tetragonal Ag2 Cu1 Ge2 P6 Si3 in I-42m by r²SCAN → density ρ 4.48 g/cm^3, signed distance to the hull of all other phases (positive above) 36 meV/atom, cohesive energy of the solid 3.84 eV/atom
rhombohedral Co3 Ge3 Ir1 Sb6 Te3 in R-3 by r²SCAN → density ρ 7.79 g/cm^3, signed distance to the hull of all other phases (positive above) 8 meV/atom, cohesive energy of the solid 3.64 eV/atom
orthorhombic Cd2 O3 Zn1 in Imm2 by r²SCAN → density ρ 6.40 g/cm^3, signed distance to the hull of all other phases (positive above) 77 meV/atom, cohesive energy of the solid 3.33 eV/atom
Sc3Mg7N2 in P-3m1 by r²SCAN → density ρ 2.40 g/cm^3, signed distance to the hull of all other phases (positive above) 20 meV/atom, cohesive energy of the solid 3.52 eV/atom, total density of states (TDOS) at EF 0.49 per eV per atom
rhombohedral Al15 Ca1 Ho2 Mg2 in R-3m by r²SCAN → density ρ 3.71 g/cm^3, total density of states (TDOS) at EF 0.31 per eV per atom
tetragonal Ba4 Ru1 Si1 in P4/nmm by r²SCAN → density ρ 3.88 g/cm^3, cohesive energy of the solid 3.50 eV/atom, total density of states (TDOS) at EF 0.36 per eV per atom
cubic Os4 Sc1 Zr3 in Im-3m by PBEsol → density ρ 13.30 g/cm^3, signed distance to the hull of all other phases (positive above) -2 meV/atom, total density of states (TDOS) at EF 0.25 per eV per atom
tetragonal Ag2 As1 Br1 Hg2 I2 in P-4m2 by r²SCAN → density ρ 6.32 g/cm^3, signed distance to the hull of all other phases (positive above) 61 meV/atom, cohesive energy of the solid 1.91 eV/atom
cubic ordered BeTe0.75Se0.25 in P-43m by r²SCAN → density ρ 4.86 g/cm^3, signed distance to the hull of all other phases (positive above) 29 meV/atom, cohesive energy of the solid 3.62 eV/atom
tetragonal thallium indium telluride in I4/mcm by r²SCAN+rVV10 → density ρ 7.23 g/cm^3, cohesive energy of the solid 2.96 eV/atom
MgSiAs2 in P41212 by r²SCAN → density ρ 3.45 g/cm^3, signed distance to the hull of all other phases (positive above) 72 meV/atom, cohesive energy of the solid 3.38 eV/atom
rhombohedral Bi1 Ni1 O21 Pb6 Si6 Tl1 in R3c by r²SCAN → density ρ 6.91 g/cm^3, signed distance to the hull of all other phases (positive above) 25 meV/atom, cohesive energy of the solid 5.30 eV/atom
monoclinic Au1 Cu1 Ge2 Te6 Tl2 in C2/c by r²SCAN → density ρ 6.65 g/cm^3, signed distance to the hull of all other phases (positive above) 34 meV/atom, cohesive energy of the solid 2.89 eV/atom
cubic C1 N3 Sc1 Zr3 in Pm-3m by r²SCAN → density ρ 6.37 g/cm^3, signed distance to the hull of all other phases (positive above) 4 meV/atom, cohesive energy of the solid 7.20 eV/atom, total density of states (TDOS) at EF 0.23 per eV per atom
hexagonal Nd1 Rh1 Sn1 in P-62m by r²SCAN → density ρ 9.11 g/cm^3, signed distance to the hull of all other phases (positive above) -59 meV/atom, total density of states (TDOS) at EF 0.79 per eV per atom
Li22Cu7Ge7Te4 in R3m by r²SCAN+rVV10 → density ρ 4.32 g/cm^3, signed distance to the hull of all other phases (positive above) 43 meV/atom, cohesive energy of the solid 3.11 eV/atom, total density of states (TDOS) at EF 0.19 per eV per atom
ScAsSe3 in P63/m by r²SCAN+rVV10 → density ρ 4.34 g/cm^3, signed distance to the hull of all other phases (positive above) 32 meV/atom, cohesive energy of the solid 4.09 eV/atom
Li2PdAg2 in R-3m by r²SCAN → density ρ 7.25 g/cm^3, signed distance to the hull of all other phases (positive above) 29 meV/atom, cohesive energy of the solid 2.82 eV/atom, total density of states (TDOS) at EF 0.26 per eV per atom
monoclinic ordered In0.5Al1.5Te3 in Pm by r²SCAN → density ρ 4.71 g/cm^3, signed distance to the hull of all other phases (positive above) 17 meV/atom, cohesive energy of the solid 3.20 eV/atom
pyrochlore gadolinium titanate by r²SCAN → density ρ 6.58 g/cm^3, signed distance to the hull of all other phases (positive above) -7 meV/atom, cohesive energy of the solid 6.98 eV/atom; vs experiment: density 6.66 g/cm³
hexagonal Au3 Cs1 in P-62m by rev-vdW-DF2 → density ρ 9.43 g/cm^3, signed distance to the hull of all other phases (positive above) 35 meV/atom, total density of states (TDOS) at EF 0.31 per eV per atom
rhombohedral Al1 Hf6 N3 O9 in R3 by r²SCAN → density ρ 9.90 g/cm^3, signed distance to the hull of all other phases (positive above) 54 meV/atom, cohesive energy of the solid 7.48 eV/atom
rhombohedral Ca4 N3 Sc1 in R-3m by r²SCAN → density ρ 2.57 g/cm^3, signed distance to the hull of all other phases (positive above) 72 meV/atom, cohesive energy of the solid 4.49 eV/atom, total density of states (TDOS) at EF 0.18 per eV per atom
FeRh2O4 in I41/amd by r²SCAN+U → density ρ 6.86 g/cm^3, signed distance to the hull of all other phases (positive above) 45 meV/atom